Simulation summary

compound, space group, system, functional, E_surf [J/m²]
Mg2Ge(10-10), #189, slab thickness = 18.5 Å, r2SCAN meta-GGA, 0.88
FePtPdNi(11-20), #160, slab thickness = 4.0 Å, r2SCAN meta-GGA, 1.98
CsYbS2(11-20), #166, slab thickness = 4.0 Å, PET-OMat-S (machine-learned potential), 0.28
KBiO2, C2/c, "(100) surface, 9.6 Å film", MACE-MPA-0 (machine-learned potential), 0.47